Computed values

* hexagonal BaIr [P6₃/mmc, #194]: HSE12 density of states within about 0.4 eV of the Fermi level 0.887 states/eV per atom
* Pd3Pb2Se2 [R-3m], Ge substituting for Pb (6-fold site), 1 in 8: HSE06 hybrid DFT density of states within about 0.4 eV of the Fermi level 0.276 states/eV per atom